DFT results

Ru at the Σ3 (112)[1-10] symmetric tilt grain boundary (coherent twin) in bcc Mo (substituting for Mo, 1.37 solute atoms per nm²) was studied in r2SCAN meta-GGA, where its nearest-neighbor Ru-Mo distance (shortest) equals 2.67 Å, its Bader partial charge on the Ru solute equals -0.85 e and its increase in normal expansion over the pure, solute-free grain boundary equals -0.02 Å.

the junction of (0001)-oriented hcp ruthenium with (110)-oriented bcc molybdenum (minimum-energy structure of 3 small models, bottom layer first, surface-cell ratio 15:14, strain ≤ 1.4%, close-packed rows misoriented by 11°, random exchange of about 25 at.% between the two interface planes) was studied in r2SCAN meta-GGA (remark: the mixing is imposed, and needn't be stable), where its Ru–Mo distance of closest approach at the interface with Mo on top of Ru equals 2.45 Å.